{"formula": "the intermediate in the aqueous cleavage of the Si-Cl bond of Si(SiH3)3-Cl (a cluster model of silicon after a halogen's etch) by OH⁻", "case": "4 further explicit waters, etchant at 1 mol/L, associative path; at this point: adduct", "xc": "ωB97M-V/SMD//B3LYP-D4", "Si-Cl Wiberg bond order (bond to the leaving group)": 0.26, "intrinsic atomic orbital charge on the central Si [e]": 0.37, "intrinsic atomic orbital charge on the leaving Cl [e]": -0.70, "Si-O Wiberg bond order (new bond)": 0.49}